DFT results

Gd-doped anatase TiO₂ with 1 Gd on the Ti sublattice and 1 H at interstitial sites per 8 f.u., lowest arrangement found, stress-free, space group P1, the ideal anatase cell's axes a ≤ b
functional: LDA
remark: the same calculation in r2SCAN+rVV10 missed its lab check; the cell is polar, so this may be a frozen ferroelectric's response
relative weight of the soft mode in the phonon part of the permittivity (E ∥ c): 0.19

anatase-phase TiO₂ in which 2 In and 1 W replace Ti atoms in a cell of 8 formula units, lowest arrangement found, stress-free, space group P1, the ideal anatase cell's axes a ≤ b
functional: r2SCAN+rVV10
remark: this method missed its lab check; the cell is polar, so this may be a frozen ferroelectric's response
relative weight of the soft mode in the phonon part of the permittivity (E ∥ c): 0.14